First-principles data

[DFT-HSE06] GeO₂ [I4/m, tetragonal]: calculated bandgap = 4.15 eV; vs experimental value: GeO2 (rutile, P42/mnm): optical gap = 5.35 eV (direct-allowed transition)
[DFT-HSE06] Ag₃BiCl₆ [R3̄, rhombohedral]: calculated bandgap = 3.71 eV
[DFT-HSE06] KSr2YTe4 [Cmmm]: calculated bandgap = 2.19 eV
[DFT-HSE06] Na₇Y₂(P₃O₁₀)(P₂O₇)₂ [P2/c, monoclinic]: calculated bandgap = 6.75 eV
[DD-r²SCANH with spin-orbit coupling] Bi₈Ga₁₄TiRuO₃₆ [P2, monoclinic]: calculated bandgap = 2.68 eV
[DFT-PBEsol] IrPt₃Si₂ [P4̄m2, tetragonal]: calculated bandgap = 0.00 eV
[DFT-HSE06] K₂S₃O₆ [Pnma, orthorhombic]: calculated bandgap = 5.07 eV
[DFT-HSE06] YIrO₃ [R3̄, rhombohedral]: calculated bandgap = 3.38 eV
[DFT-r2SCAN] HgBe₃Te₄ [I4̄2m, tetragonal]: calculated bandgap = 1.48 eV
[r²SCAN+rVV10] RbYTe₂ [R3̄m, rhombohedral]: calculated bandgap = 1.64 eV
[r²SCAN+rVV10] NaFe₂SbO₄(SO₄)₂ [P1̄, triclinic]: calculated bandgap = 1.99 eV
[DFT-HSE06] Rb2HgH4 [P21/m]: calculated bandgap = 4.22 eV